Simulation summary

monoclinic SrSc2F8 [C2/m, No. 12], point defect Hf_Sc, growth conditions giving the lowest defect formation energy by r2SCAN with HSE06 band edges (remark: further charges may be stable) → defect formation energy of the +1 charge state for EF at the valence band edge -6.48 eV, defect formation energy of the 0 charge state for EF at the valence band edge 0.05 eV
α-NaFeO2-type SrHfN2, point defect N_i, growth conditions giving the lowest defect formation energy by r2SCAN with HSE06 band edges (remark: further charges may be stable) → defect formation energy of the +2 charge state for EF at the valence band edge 2.49 eV
titania(B), point defect Si_Ti, Wyckoff 4i, x = 0.19, y = 0, z = 0.78, growth conditions giving the defect its lowest formation energy by r2SCAN with HSE06 band edges → defect formation energy of the +1 charge state for EF at the valence band edge 0.19 eV, defect formation energy of the 0 charge state for EF at the valence band edge 1.14 eV
triclinic Cs3LiTi7O16 [P1, No. 1], point defect Ba_Cs, 1a position (0.69, 0.32, 1.02), optimal growth conditions for forming this defect by r2SCAN with HSE06 band edges (remark: further charges may be stable) → defect formation energy of the +1 charge state for EF at the valence band edge -2.95 eV, defect formation energy of the 0 charge state for EF at the valence band edge 0.92 eV
orthorhombic lead uranate [Pbcm, No. 57], point defect Nb_U, growth conditions giving the lowest defect formation energy by r2SCAN with HSE06 band edges → defect formation energy of the -1 charge state for EF at the valence band edge 2.19 eV
RbTiO(PO4) [Pna21], Nb on Ti's site, site 4a at 0.13 0.5 0.57, in the growth that favours it most by r2SCAN with HSE06 band edges → defect formation energy of the +1 charge state for EF at the valence band edge -3.96 eV, defect formation energy of the 0 charge state for EF at the valence band edge 0.06 eV
tetragonal Ba2HfTiO6 [P4mm, No. 99], point defect Fe_Hf, growth conditions giving the lowest defect formation energy by r2SCAN with HSE06 band edges → defect formation energy of the +2 charge state for EF at the valence band edge -1.24 eV, defect formation energy of the +1 charge state for EF at the valence band edge -0.55 eV, defect formation energy of the 0 charge state for EF at the valence band edge 0.76 eV, defect formation energy of the -1 charge state for EF at the valence band edge 2.13 eV, defect formation energy of the -2 charge state for EF at the valence band edge 5.26 eV
CaAl2Te4 [P4/nbm], Mn on Al's site, site 2c at 0.75 0.25 0, in the growth that favours it most by r2SCAN+rVV10 with HSE06 band edges → defect formation energy of the +1 charge state for EF at the valence band edge 0.79 eV, defect formation energy of the 0 charge state for EF at the valence band edge 0.97 eV
monoclinic Al2Si2O7 [C2/m, No. 12], point defect Ti_Al, growth conditions giving the lowest defect formation energy by r2SCAN with HSE06 band edges (remark: The perfect crystal gains by a distortion that a defect or a carrier set off in another calculation, so it is probably unstable at 0 K, and these numbers are for the undistorted form; Its formation energy is below zero at every Fermi level, so either the crystal takes up this defect in bulk, or a competing phase that would limit it isn't listed) → defect formation energy of the 0 charge state for EF at the valence band edge -0.78 eV
La2GaN3 [C2/c], N on Ga's site, in equilibrium with the phases into which the crystal would decompose by r2SCAN with HSE06 band edges (remark: further charges may be stable) → defect formation energy of the +3 charge state for EF at the valence band edge 1.94 eV, defect formation energy of the -1 charge state for EF at the valence band edge 6.17 eV, defect formation energy of the -2 charge state for EF at the valence band edge 7.42 eV
trigonal Hf2(CN2)N2 [P-3m1, No. 164], point defect Ni_Hf, in equilibrium with the host's decomposition products by r2SCAN with HSE06 band edges → defect formation energy of the +2 charge state for EF at the valence band edge 3.00 eV, defect formation energy of the +1 charge state for EF at the valence band edge 3.25 eV, defect formation energy of the 0 charge state for EF at the valence band edge 3.67 eV, defect formation energy of the -1 charge state for EF at the valence band edge 4.74 eV, defect formation energy of the -2 charge state for EF at the valence band edge 6.28 eV, defect formation energy of the -3 charge state for EF at the valence band edge 9.28 eV
double perovskite Ba2DySbO6, point defect La_Ba, growth conditions giving the lowest defect formation energy by r2SCAN with HSE06 band edges (remark: further charges may be stable) → defect formation energy of the +1 charge state for EF at the valence band edge -2.31 eV